Calculated properties

| crystal | space group | system | theory | result |
|---|---|---|---|---|
| Mo | - | - | HISS | DOS within ~0.4 eV of EF 0.432 states/eV per atom |
| Zn₁₂Hg₃S₃As₂Se₁₀ | Cm, monoclinic | middle pair | r2SCAN+D4 | calculated widest gap in the density of states around EF 0.891 eV; calculated electronic gap between occupied and empty levels 0.000 eV |